crystal	symmetry	system	theory	remark	effective defect formation energy in the stoichiometric compound at low temperature [eV]
orthorhombic TiSi2	Fddd	silicon on the titanium site (SiTi), a < b < c	r2SCAN + dilute-defect thermodynamics	not checked against measurements	3.13
tetragonal Zr2Si	I4/mcm	silicon vacancy defect (VSi)	r2SCAN + dilute-defect thermodynamics	not checked against measurements	2.51
tetragonal Al3Zr	I4/mmm	zirconium on the aluminum site (ZrAl), Wyckoff position 4c (Al), D0_23 phase	r2SCAN + dilute-defect thermodynamics	not checked against measurements	2.88
Zr4Al3	P6/mmm	Al vacancy	r2SCAN + dilute-defect thermodynamics	not checked against measurements	2.06
tetragonal Mo5Si3	I4/mcm	interstitial silicon (Si_i)	RPBE + dilute-defect thermodynamics	not checked against measurements	4.71
hexagonal Ti5Si3	P6_3/mcm	silicon vacancy defect (VSi)	PBEsol + dilute-defect thermodynamics	not checked against measurements; it's magnetic in only some functionals	2.15
Cu2Al3	P-3m1	interstitial Cu	r2SCAN + dilute-defect thermodynamics	not checked against measurements	0.40
tetragonal CuAl2	I4/mcm	aluminum vacancy defect (VAl)	RPBE + dilute-defect thermodynamics	not checked against measurements	1.17
cubic AuAl2	Fm-3m	aluminum on the gold site (AlAu)	PBEsol + dilute-defect thermodynamics	not checked against measurements	1.27
ScAl	Pm-3m	Sc vacancy	r2SCAN + dilute-defect thermodynamics	not checked against measurements	0.69
Al2Ti	Cmmm	Al vacancy, the 2b Al site, with the a axis shorter than b	PBEsol + dilute-defect thermodynamics	not checked against measurements	1.75
ZrAl	Cmcm	interstitial Al	RPBE + dilute-defect thermodynamics	not checked against measurements	2.56
RhSi	Pnma	Rh on Si's site	RPBE + dilute-defect thermodynamics	not checked against measurements	3.06
tetragonal Al3Ti	I4/mmm	interstitial aluminum (Al_i), D0_22 structure	PBEsol + dilute-defect thermodynamics	not checked against measurements; a host atom left its site as it relaxed	2.39
CuAl	C2/m	interstitial Cu, cell with β = 125°	RPBE + dilute-defect thermodynamics	not checked against measurements	0.45
orthorhombic HfSi2	Cmcm	interstitial hafnium (Hf_i)	r2SCAN + dilute-defect thermodynamics	not checked against measurements	6.53
tetragonal Ru2Al3	I4/mmm	interstitial ruthenium (Ru_i)	r2SCAN + dilute-defect thermodynamics	not checked against measurements	6.34
orthorhombic ZrSi2	Cmcm	silicon vacancy defect (VSi), Si (4c), 1NN: Si, 2.39 Å	RPBE + dilute-defect thermodynamics	not checked against measurements	0.98
tetragonal Al3Nb	I4/mmm	aluminum vacancy defect (VAl), 2b sublattice of Al, Strukturbericht D0_22	PBEsol + dilute-defect thermodynamics	not checked against measurements	1.89
cubic Al2Ca	Fd-3m	calcium vacancy defect (VCa)	RPBE + dilute-defect thermodynamics	not checked against measurements	1.34
cubic Zr3Al	Pm-3m	interstitial aluminum (Al_i)	RPBE + dilute-defect thermodynamics	not checked against measurements; a host atom left its site as it relaxed	3.71
cubic RuSi	Pm-3m	silicon on the ruthenium site (SiRu)	RPBE + dilute-defect thermodynamics	not checked against measurements	2.67
tetragonal Al3Ta	I4/mmm	tantalum on the aluminum site (TaAl), Al(4d) site in the D0_22 phase	PBEsol + dilute-defect thermodynamics	not checked against measurements	1.72
hexagonal VSi2	P6_222	interstitial vanadium	PBEsol + dilute-defect thermodynamics	not checked against measurements; a host atom left its site as it relaxed; may not be converged with the cell's size	5.76
tetragonal W5Si3	I4/mcm	tungsten on the silicon site (WSi), Si-8h site	r2SCAN + dilute-defect thermodynamics	not checked against measurements	0.51
trigonal Ni2Al3	P-3m1	nickel vacancy defect (VNi)	r2SCAN + dilute-defect thermodynamics	not checked against measurements	0.79
Al2La	Fd-3m	off-center Al on La's site	RPBE + dilute-defect thermodynamics	not checked against measurements	1.62
ZrSi	Cmcm	Si vacancy	RPBE + dilute-defect thermodynamics	not checked against measurements	2.10
monoclinic Al8Mo3	C2/m	molybdenum on the aluminum site (MoAl), Al at 4i, first-shell neighbor Al at d = 2.68 Å, monoclinic angle 101°	r2SCAN + dilute-defect thermodynamics	not checked against measurements	2.00
hexagonal NbSi2	P6_222	interstitial niobium (Nb_i)	PBEsol + dilute-defect thermodynamics	not checked against measurements	5.93
orthorhombic Ni5Al3	Cmmm	aluminum on the nickel site (AlNi), Ni site at Wyckoff position 4e, cell with a < b	r2SCAN + dilute-defect thermodynamics	not checked against measurements	1.37
rhombohedral Al5Mo	R-3c	aluminum vacancy defect (VAl), Al 18e site	r2SCAN + dilute-defect thermodynamics	not checked against measurements	0.95